First-principles data

[r²SCAN] amorphous InGaZnO4 generated with a cooling rate of 270 K/ps, In atom (bonded to 6 O; 3.98 Å from the defect) at an O vacancy (charge +2; the missing O was bonded to 2 In and 2 Zn; nearest metals In at 2.2 Å, In at 2.4 Å, Zn at 2.7 Å, Zn at 2.9 Å and Zn at 3.1 Å) (remark: such values missed their lab check, which had only other elements; a learned potential made the glass; the sign means little, as η is near 1): quadrupole coupling constant C_Q of ¹¹⁵In = -262 MHz, electric field gradient asymmetry parameter = 1